Calculated properties

monoclinic P21/c Hf0.5Zr0.5O2 doped with 6.25% Ti on the cation sites, epitaxially strained to the (001) plane of the polar phase at -2% biaxial strain, in its own lowest-energy orientation, single Hf15Zr15Ti2O64 SQS / HSE06 on r2SCAN+rVV10 geometries (remark: not checked against measurements) / energy relative to the polar Pca21 film: -58.0 meV per formula unit
amorphous Ga-Zn oxide (Ga:Zn = 1:5), O vacancy (charge +2) / r2SCAN (remark: not checked against measurements; a learned potential made the glass; without the cell's charged background, about 0.2 eV higher per unit of positive charge; with the core hole its sign may differ; some sites include a lasting rearrangement of the glass) / initial-state O 1s binding-energy shift (averaged over the O within 4 Å of the defect, relative to the same atoms without it, mean over 8 sites): 0.28 eV / initial-state O 1s binding-energy shift (averaged over the O within 4 Å of the defect, relative to the same atoms without it, lowest of 8 sites): 0.06 eV / initial-state O 1s binding-energy shift (averaged over the O within 4 Å of the defect, relative to the same atoms without it, highest of 8 sites): 0.39 eV
InAs (F-43m) at a substitutional Sn doping level of 6.6×10²⁰ cm⁻³ (In-site dopant fraction x = 3.7%), periodic impurity array (q = 0), undoped r2SCAN+rVV10 latt. params., w/o SOC / LAK on r2SCAN geometries (remark: not checked against measurements; the band is ill-defined at some k-points; the Fermi level is uncertain; the sampled k-points may miss some valleys) / Fermi level above the conduction band edge: 1.258 eV
cubic rhodium aluminide (RhAl) [Pm-3m], randomly distributed Rh vacancies, concentration 6% on the rhodium sublattice, 2.8 per 100 sites overall / r2SCAN on PBEsol geometries / rough share of the projected density of states at the Fermi level (on Rh): 94 % / rough share of the projected density of states at the Fermi level (on Al): 6 %
the gas-phase reaction GeMe3(NiPr2) → GeMe3 + NiPr2 / a collision-limit estimate on r2SCAN-D4//PBE0-D3(BJ) (remark: not checked against measurements) / log10 of an upper bound on the high-pressure rate constant in s⁻¹ (200 °C): -9.6 / log10 of an upper bound on the high-pressure rate constant in s⁻¹ (300 °C): -4.5 / log10 of an upper bound on the high-pressure rate constant in s⁻¹ (400 °C): -0.9
reaction WBr5(g) + 9/2 SiH4(g) → WSi2(s) + 5/2 SiBr2(g) + 9 H2(g) / r2SCAN+rVV10//rev-vdW-DF2 (remark: this method missed its lab check, putting depositions too far uphill) / electronic reaction energy: -0.22 eV / reaction free energy with each gas at 1 bar (200 °C): -3.94 eV / reaction free energy with each gas at 1 bar (300 °C): -4.64 eV / reaction free energy with each gas at 1 bar (400 °C): -5.36 eV
Pca2₁ ZrO2 with Y on 12.5% and Mo on 6.25% of the cation sites, 0 GPa, one Zr26Y4Mo2O64 quasirandom supercell, lowest of the unconstrained ferroelectric switching paths found, 32 formula units / HSE06 on r2SCAN+rVV10 geometries / theoretical band gap (at the transition state): 3.3 eV
Pca2₁ Hf0.5Zr0.5O2 with La on 12.5% and Nb on 12.5% of the cation sites, fully relaxed Hf12Zr12La4Nb4O64 supercell, one special quasi-random structure / r2SCAN+rVV10 / effective coordination number of Nb: 5.9 / mean bond length of Nb: 2.017 Å / effective coordination number of O: 3.1 / mean bond length of O: 2.132 Å
IrAl [Pm-3m], free-standing 0.78 nm thick (111) film, 9 atomic layers, both faces Al-terminated, 300 K, current along [10-1] / PBEsol + non-self-consistent spin-orbit coupling on rescaled r2SCAN geometries (remark: not checked against measurements) / ballistic conductance per width (Fermi level shifted by -0.2 eV): 5.15 G₀/nm / ballistic conductance per width (Fermi level shifted by -0.1 eV): 4.89 G₀/nm / ballistic conductance per width (Fermi level shifted by +0.1 eV): 5.54 G₀/nm / ballistic conductance per width (Fermi level shifted by +0.2 eV): 5.74 G₀/nm
In-Ga-Zn oxide (amorphous, 2:2:1 metal atomic ratio), O atom (neighbours In at 2.06 Å (which has 5 O), In at 2.07 Å (5 O), In at 2.09 Å (5 O); 2.73 Å from the defect) at interstitial H (charge -1; as H on metal; nearest metals Zn at 1.6 Å, In at 2.3 Å, In at 2.6 Å, Ga at 3.4 Å and In at 3.6 Å) / HSE06 on r2SCAN geometries (remark: such values missed their lab check; a learned potential made the glass; usually not the lowest form at this charge) / quadrupole coupling C_Q of ¹⁷O: 6.42 MHz / field-gradient asymmetry η: 0.24
diamond cubic elemental silicon [Fd-3m], As_i, net charge +1 per defect, number density 1 x 10^20/cm^3, scattering by free charge carriers excluded / HSE06 (partly with r2SCAN force constants) + T-matrix and Boltzmann transport (remark: the same calculation in r2SCAN missed its lab check on dopants that give free carriers; from a small supercell, whose images affect the defect strongly) / lattice thermal conductivity at 200 K: 89.1 W/(m K) / lattice thermal conductivity at 400 K: 51.1 W/(m K) / lattice thermal conductivity at 600 K: 37.3 W/(m K)
orthorhombic hafnium(IV) oxide (HfO2) [Pca2_1], W_Hf / r2SCAN / distance from the W atom to its nearest neighbour, O (charge -3): 2.04 Å / displacement of the W atom from the lattice site (charge -3): 0.73 Å / distance from the W atom to its nearest neighbour, O (charge -4): 2.02 Å / displacement of the W atom from the lattice site (charge -4): 0.74 Å
hexagonal Zr-Cu-Ga compound ZrCuGa [P6_3/mmc] / TASK (remark: not checked against measurements; the lattice has imaginary phonons at 295 K in one or more functionals) / ballistic conductance per area (across the (0001) plane): 0.703 ×10¹⁵ S/m² / ballistic conductance per area (across the (10-10) plane): 0.622 ×10¹⁵ S/m² / ballistic conductance per area (across the (11-20) plane): 0.641 ×10¹⁵ S/m² / ballistic conductance per area (across the (10-11) plane): 0.692 ×10¹⁵ S/m² / ballistic conductance per area (mean over all planes): 0.694 ×10¹⁵ S/m²
gas-phase ion-pair formation e⁻ + ScCl3(NCMe) → ScCl2(NCMe)⁺ + Cl⁻ + e⁻, NCMe: acetonitrile / r2SCAN-D4//ωB97X-D3(BJ) (remark: not checked against measurements) / thermochemical threshold energy at 0 K: 7.46 eV
product complex for the gas-phase ligand-exchange reaction Al(CH3)2Cl + Si2H6 → AlH(CH3)Cl + CH3SiH2SiH3, multiplicity = 1 / ωB97X-D3(BJ) / entropy at 298 K and 1 bar relative to the separated reactants: -154.5 J/(mol K) / Al-Si distance (additional bond between the two reactants): 3.11 Å / Al-Si Mayer bond order (additional bond between the two reactants): 0.13 / Al-H distance (additional bond between the two reactants): 1.90 Å / Al-H Mayer bond order (additional bond between the two reactants): 0.23 / total Hirshfeld charge on the first reactant's atoms: 0.01 e
low-density amorphous InGaZnO4 (5.53 g/cm³), O atom (bonded to 1 Ga and 2 Zn at 1.80 to 1.98 Å), quenched sample no. 7, free of defects / r2SCAN (remark: such values missed their lab check; a learned potential made the glass) / quadrupole coupling C_Q of ¹⁷O: 4.00 MHz / field-gradient asymmetry η: 0.50
fluorinated monoclinic ZrO2(-111), with 18.0 F per nm², etch step *ZrF4 + *O + HF(g) + H2O(g) → *ZrF4-F + *O-H + H2O(g) (HF splitting its H-F bond over ZrF4 and O, with H2O as the proton's relay), at a site with one Zr that starts bonded to O at 1.97, O at 1.99, O at 2.24, F at 2.02, F at 2.07, F at 2.16 and F at 2.36 Å, 1.33 nm² cell / rev-vdW-DF2//r2SCAN+rVV10 (remark: not checked against measurements; the surface is metastable, as it has a lower form) / reaction energy (from the separated reactants to the separated products): 0.55 eV
fluorosilicate glass (SiOF) with 7 atomic percent fluorine (model composition Si36F8O68), one NO molecule, at one supercell's bottleneck, ringed by 8 Si and 8 O atoms and centred 2.41 Å from the nearest atom of the empty host, with a closest N–O contact of 2.66 Å / r2SCAN on r2SCAN+rVV10 geometries (remark: not checked against measurements; the glass is a bond-switching model; the search can miss sites where the gas takes an electron or reacts) / barrier to permeation (highest point of the easiest path through the glass, relative to the free gas): 0.36 eV / barrier to diffusion (highest point of the easiest path through the glass, relative to the lowest site): 0.48 eV
an SnS-type monolayer of GeSe, at +2% strain along the zigzag axis with the other axis held, uniform polarization reversal at fixed lattice / PBEsol (remark: not checked against measurements) / switching barrier: 11.46 meV per 4-atom cell
layered hexagonal GaN co-doped with 25 cat% Mg and 12.5 cat% Nb, held flat, fully relaxed Ga30Mg12Nb6N48 supercell, one special quasi-random structure / r2SCAN+rVV10 / effective coordination number of Ga: 4.0 / mean bond length of Ga: 1.987 Å / effective coordination number of Nb: 4.2 / mean bond length of Nb: 1.998 Å / effective coordination number of Mg: 4.5 / mean bond length of Mg: 2.097 Å
Ca-doped polar orthorhombic HfO2 (Pca2₁) with Ca on 3.12% of cation sites and charge-compensating vacancies on 1.56% of O sites, zero stress, one Hf31CaO63 SQS supercell, coherent switching, oxygen moving across the cation planes, Pbcm pathway / PBEsol (remark: not checked against measurements) / switching barrier: 167.4 meV per formula unit / energy of the reversed state relative to the start, with the dopants left in place: -0.1 meV per formula unit / spontaneous polarization (half the charge switched along c): 66.3 μC/cm²
an isolated pair of neutral W and Pb atoms, lowest electronic state found, relative to the separate atoms / scalar-relativistic MP2 (remark: not checked against measurements; lacks spin-orbit coupling, which matters here) / interaction energy (1.2 Å apart): 145.6 eV / interaction energy (1.3 Å apart): 96.20 eV / interaction energy (1.4 Å apart): 63.57 eV / interaction energy (1.5 Å apart): 41.56 eV / interaction energy (1.6 Å apart): 26.94 eV / interaction energy (1.8 Å apart): 10.83 eV
amorphous SiOCN with 11% H (modelled as Si40O40N18C10H14), one CO2 molecule, at one cell's bottleneck, in a ring of 11 Si, 1 C, 3 N and 7 O atoms, centred 2.17 Å from the nearest atom of the undisturbed glass, closest contact C to H 2.32 Å / r2SCAN on r2SCAN+rVV10 geometries (remark: not checked against measurements; the glass is a bond-switching model; for the intact gas, which may also react with the glass) / barrier to permeation (highest point of the easiest path through the glass, relative to the free gas): 0.26 eV / barrier to diffusion (highest point of the easiest path through the glass, relative to the lowest site): 0.49 eV
gaseous SiCl(OMe)3⁺, doublet, cation of: chlorotrimethoxysilane / ωB97X-D3(BJ) / Hirshfeld charge on the Si atom: 0.57 e / Hirshfeld charge on the Cl atom: 0.00 e / least positive Hirshfeld charge on one methoxo ligand: -0.01 e / most positive Hirshfeld charge on one methoxo ligand: 0.40 e / Hirshfeld spin population on the Si atom: 0.01 / Hirshfeld spin population on the Cl atom: 0.01
breaking of the In-Sb bond in a cluster model of InSb, In(OH)2(H2O)-SbH2, on reaction with HCl in the aqueous phase, 1 M pre-complexed etchant, +3 explicit H2O, new metal-ligand bond forms first / r2SCAN-D4/SMD//B3LYP-D4 (remark: this method missed its lab check; the change with temperature is unreliable; the metal has fewer neighbors than in many solids, so may react far more easily than its film; the metal may hold too few waters; ωB97M-V's barriers on metals are below measured ones) / log10 of the Eyring rate per bond in s⁻¹ (80 °C, 1 mol/L of preassociated etchant): -5.9
CH3N(CH3)CHC* → N(CH3)2* + CHC* on Al/Ni-terminated NiAl(110) / harmonic transition-state theory on RPBE//rev-vdW-DF2 / log10 of the forward rate constant in s⁻¹ (200 °C): 3.3 / log10 of the forward rate constant in s⁻¹ (300 °C): 5.2 / log10 of the forward rate constant in s⁻¹ (400 °C): 6.6 / log10 of the backward rate constant in s⁻¹ (300 °C, per site at unit coverages): 8.8
Al(CH3)3 adsorbed on Al-terminated RuAl(100) precovered with 2.5 acac per nm², 1.61 nm² cell, acac: acetylacetonate / rev-vdW-DF2 (remark: this method missed its lab check on clean surfaces) / adsorption energy (negative if bound): -1.48 eV
monoclinic P21/c Hf0.5Zr0.5O2 co-doped with Al (6.25%) and Ta (6.25%) on the cation sublattice, epitaxially strained to the (001) plane of the polar phase at -2% biaxial strain, in its own lowest-energy orientation, single Hf14Zr14Al2Ta2O64 SQS / r2SCAN+rVV10 / effective coordination number of Ta: 6.6 / mean bond length of Ta: 2.028 Å / effective coordination number of O: 3.3 / mean bond length of O: 2.095 Å
L12 NbRu3, J ∥ [10-1] on (111), single crystal, Fuchs-Sondheimer-type diffuse surfaces with p = 0 / r2SCAN + a Boltzmann size-effect model (remark: not checked against measurements; its bulk resistivity comes from a calculation that missed its lab check) / square-wire resistivity at 295 K (5 nm wide): 23.2 μΩ cm / square-wire resistivity at 295 K (10 nm wide): 18.0 μΩ cm / square-wire resistivity at 295 K (20 nm wide): 15.4 μΩ cm
the gas-phase dissociation iPrOH⁺ → OiPr⁺ (rearranged) + H, parent molecule: isopropanol / ωB97M-V//ωB97X-D3(BJ) (remark: not checked against measurements) / dissociation energy at 0 K: 0.15 eV
2H-aluminium nitride, Si_N, charge +2, spin 3/2, about C3v symmetry, nucleus: Al with 3 N at 1.84 Å and 1 Si at 2.39 Å, 2.39 Å from the atom with the most spin, mean of 3 alike / PBEsol on HSE06 geometries (remark: the isotropic part lacks core polarization) / isotropic ²⁷Al hyperfine coupling a: 17.5 MHz / axial ²⁷Al hyperfine coupling b (A∥ = a + 2b): 6.33 MHz
In-Ga-Zn oxide (amorphous, 1:1:2 metal atomic ratio), O atom (bonded to 1 In, 1 Ga and 1 Zn; 3.31 Å from the defect) at interstitial H (charge +1; as a hydroxyl; nearest metals Ga at 2.4 Å, Zn at 2.5 Å, Ga at 3.2 Å, In at 3.3 Å and In at 3.6 Å) / r2SCAN (remark: not checked against measurements; a learned potential made the glass; without the cell's charged background, about 0.2 eV higher per unit of positive charge; with the core hole its sign may differ) / initial-state O 1s binding-energy shift (relative to its element's mean in the defect-free film): 0.00 eV / initial-state O 1s binding-energy shift (relative to the same atom without the defect): 0.17 eV